Crystal & Symmetry & Case & Functional & Remark & Highest zone-center phonon [cm⁻¹] \\
\hline
GaAl2N3 & I-4m2 & at 1.5 GPa & r2SCAN & without LO-TO splitting & 797 \\